Crystal; Symmetry; System; Functional; Remark; Isotropic ²⁵Mg hyperfine coupling a [MHz]; Axial ²⁵Mg hyperfine coupling b (A∥ = a + 2b) [MHz]
4H-SiC; P63mc; Mg on Si's site next to N on C's site, 4H polytype, charge +1, spin 1, on the hexagonal site of C and the quasi-cubic site of Si, about Cs symmetry, nucleus: Mg with 1 N at 2.04 Å and 3 C at 2.13 to 2.14 Å, part of the defect, 2.13 Å from the atom with the most spin; r²SCAN on HSE06 geometries; the isotropic part lacks core polarization; 6.03; 1.52
β-trisilicon tetranitride; -; carbon incorporated on the silicon sublattice next to magnesium incorporated on the silicon sublattice, charge -1, spin 1/2, about C1 symmetry, nucleus: Mg with 4 N at 1.94 to 2.02 Å, part of the defect, 3.24 Å from the atom with the most spin; PBEsol on HSE06 geometries; the isotropic part lacks core polarization; 1.28; -0.11
magnesium monoxide (MgO); Fm-3m, no. 225; sodium incorporated on the magnesium sublattice next to sodium incorporated on the magnesium sublattice, charge 0, spin 1, about D2h symmetry, nucleus: Mg with 6 O at 2.03 to 2.12 Å, 2.05 Å from the atom with the most spin, mean of 4 alike; DD-PBE0 on HSE06 geometries; "HSE06, which gave the structure, may spread the hole too far; the isotropic part lacks core polarization"; 2.70; -0.30
o-hafnium(IV) oxide; Pca2_1, no. 29; magnesium incorporated on the hafnium sublattice next to tantalum incorporated on the hafnium sublattice, charge -2, spin 1/2, about C1 symmetry, nucleus: Mg with 6 O at 2.12 to 2.30 Å, part of the defect, 3.65 Å from the atom with the most spin; r²SCAN on HSE06 geometries; "the electron may be partly the host's own; the isotropic part lacks core polarization"; -0.23; -0.08
wurtzite aluminium nitride; P6_3mc, no. 186; magnesium incorporated on the aluminum sublattice next to silicon incorporated on the aluminum sublattice, charge +1, spin 1/2, about C1 symmetry, nucleus: Mg with 4 N at 1.98 to 2.24 Å, part of the defect, 2.24 Å from the atom with the most spin; HSE; the isotropic part lacks core polarization; 8.88; -1.82
sapphire (aluminum(III) oxide); -; carbon incorporated on the aluminum sublattice next to magnesium incorporated on the aluminum sublattice, charge +2, spin 1, about C1 symmetry, nucleus: Mg with 6 O at 1.94 to 2.25 Å, part of the defect, 1.97 Å from the atom with the most spin; PBEsol on HSE06 geometries; the isotropic part lacks core polarization; 1.13; -0.14
c-boron nitride; -; beryllium incorporated on the boron sublattice next to magnesium incorporated on the boron sublattice, charge -1, spin 1/2, about Cs symmetry, nucleus: Mg with 4 N at 1.82 to 1.85 Å, part of the defect, 1.85 Å from the atom with the most spin; HSE; the isotropic part lacks core polarization; 0.55; -4.09